{"compound": "Cu2 Nb2 S5 Se1", "space_group": "Cm", "method": "r2SCAN", "heat of formation [eV per atom]": -0.80}